Calculated properties

The etch step (*C)3Si• + HF(g) → (*C)3SiF + H(g) (the dangling bond taking F from HF) on 4H-SiC(0001), with one H on each top Si atom (0.98 nm² cell) was studied in transition-state theory on rev-vdW-DF2//r²SCAN+rVV10 (remark: r2SCAN+rVV10 missed its lab check on barriers; a lower path may exist; on the hexagonally stacked one of this polytype's two terraces; semilocal DFT tends to lower or remove radicals' barriers), where its common logarithm of the rate in s⁻¹ per empty site for crossing the barrier from the gas at 1 Torr and 25 °C equals -6.3, its common logarithm of the rate in s⁻¹ per empty site for crossing the barrier from the gas at 1 Torr and 250 °C equals -2.1, its common logarithm of the rate in s⁻¹ per empty site for crossing the barrier from the gas at 1 Torr and 600 °C equals 0.3, its log10 of the rate constant in s⁻¹ for reaction from the adsorbed state at 25 °C equals -0.8 and its log10 of the rate constant in s⁻¹ for reaction from the adsorbed state at 250 °C equals 4.7. The reaction N-SiH2Cl* + NH3 + NH3 → N-SiH2(NH2)* + NH3·HCl (co-reactant's ligand exchange; following N-H* + SiH2Cl2 → N-SiH2Cl* + HCl; the grafted Si is bonded to one NH of the surface) on β-Si3N4(0001) with mixed NH2 (6.0 per nm²) and NH (6.0 per nm²) termination (periodic surface cell, 1.50 nm²) was studied in HSE06-D3(BJ)//r²SCAN+rVV10 (remark: not checked against measurements), where its E_ads of both co-adsorbed molecules before reaction (negative if bound) equals -0.67 eV and its energy of reaction from isolated reactants to adsorbed products, before any product desorbs equals -0.57 eV. (Ca, Hf) co-doped layered hexagonal AlN with 16.7% Ca and 16.7% Hf on the cation sites, layers held flat (in-plane cell vectors of the wurtzite phase's (0001) plane scaled by +3% biaxial strain, one special quasi-random Al32Ca8Hf8N48 cell) was studied in DFT (r2SCAN) (remark: not checked against measurements), where its cell length a equals 3.402 Å and its c lattice parameter equals 4.507 Å. Cu on Zn's site at the perfect screw dislocation in ZnS [F-43m] (Burgers vector 1/2⟨110⟩, line along ⟨110⟩, core structure: shuffle set, in the middle of a six-membered ring, one defect per 15.2 Å of line) was studied in DFT (r2SCAN) (remark: this method missed its lab check in Si), where its segregation energy to the dislocation with EF at VBM + 0.12 eV, sign chosen so that positive means attraction equals 0.47 eV and its segregation energy to the dislocation with EF at VBM + 2.52 eV, sign chosen so that positive means attraction equals 0.27 eV.